DFT results

With TASK, we obtain for H-decorated O vacancy near the interface of amorphous Al2O3 on amorphous InGaZn4O7 (0.1 Å into the amorphous Al2O3 from interface 1) (remark: one site in one model; one charge is only metastable; the glass itself may hold the carrier; the passivant doesn't stay bonded at the defect; a nearby site is lower; a lower state of another sort isn't counted; includes a wider rearrangement of the stack; its depth differs with its charge; the same calculation in HSE06 missed its lab check) an ε(+3/+2) − E_VBM, a-InGaZn4O7 of 3.10 eV.
With HISS, we obtain for O vacancy decorated with 2 H atoms near the amorphous HfO2/amorphous InGaZn4O7 interface (1.8 Å into the amorphous InGaZn4O7 from interface 1) (remark: one site in one model; one charge is only metastable; the glass itself may hold the carrier; the passivant doesn't stay bonded at the defect; its depth differs with its charge; the same calculation in HSE06 missed its lab check) an ε(+4/+2) − E_VBM, a-InGaZn4O7 of 3.47 eV.